Computed values

Q: What does hybrid DFT (HSE06) give for BaPb2SnTe4 (P4/mmm)?
A: The volume per atom is 36.5 A^3/atom.

Q: What does MACE-MPA-0 (machine-learned potential) give for Pd2Cu3 (C2/m)?
A: The polycrystalline shear modulus in the Voigt-Reuss-Hill approximation is 46.17 GPa, the aggregate Young's modulus Y (VRH) is 125.1 GPa, the νH is 0.354, the longitudinal wave speed cL in a polycrystal is 4.539 km s⁻¹, the isotropic aggregate VS is 2.155 km s⁻¹ and the Debye characteristic temperature from elastic data is 303.3 K.

Task: estimate the DFT (r2SCAN) result for NiAg2Sr2O2Se2 (I4/mmm).
Answer: D(E) averaged from about 0.2 eV below to about 0.2 eV above EF 0.183 states/eV per atom, spin polarization P close to the Fermi level -73.19 % and largest on-site spin moment 1.488 μB

Q: What does PET-OMat-S (machine-learned potential) give for L12 Pd3Cr (Pm-3m)?
A: The volume per atom is 14.8 A^3/atom.

Task: estimate the DFT (r2SCAN) result for W4V2CN5 (P3m1) (on the lattice of Nb4V2CN5).
Answer: calculated VBM–CBM gap 0.00 eV

Task: estimate the BEEF-vdW result for WSi2C3 (Imm2) (+1.5% uniaxial strain along [001], other dimensions held).
Answer: D(E) averaged from about 0.2 eV below to about 0.2 eV above EF 0.429 states/eV per atom, strain energy 2.517 meV/atom and axial stress under uniaxial loading (tensile positive) 4.824 GPa

Task: estimate the DFT (r2SCAN) result for Ca3BAsO3 (P6_3/mmc).
Answer: theoretical density 3.125 g/cm³, nearest-neighbor distance averaged over all atoms 1.966 Å, a 5.072 Å, c lattice constant 12.12 Å and average As-site bond length (8 nearest neighbors) 3.154 Å

Task: estimate the DFT-PBEsol result for Ga2Al2N3P (P3m1) (at 5 GPa) (remark: without LO-TO splitting).
Answer: highest optical phonon frequency at Γ 716 cm⁻¹

Task: estimate the r²SCAN+D3(BJ)-ATM result for TaBiS4 (I4_1/a).
Answer: enthalpy of formation -0.72 eV per atom

Task: estimate the PBE0 result for double perovskite La2MgGeO6 (at p = 10 GPa).
Answer: volume per atom 11.1 A^3/atom

Task: estimate the DFT (LDA) result for PtV3Hf2 (R-3m) (+0.75% [0001] uniaxial strain).
Answer: D(E) averaged from about 0.2 eV below to about 0.2 eV above EF 0.834 states/eV per atom

Task: estimate the DFT-PBEsol result for GaPS3Se (P1).
Answer: volume per atom 22.9 A^3/atom